Computed values

compound  space group  functional  Vzz at the Li nucleus [×10²¹ V/m²]  asymmetry parameter of the electric field gradient at Li  abs(CQ) for Li [MHz]  highest nuclear quadrupole resonance frequency of lithium [MHz]  Vzz at the Sr nucleus [×10²¹ V/m²]  asymmetry parameter of the electric field gradient at Sr
Li₄P₄SrYb₂  Immm  r2SCAN  0.06  0.28  0.058  0.029  5.29  0.53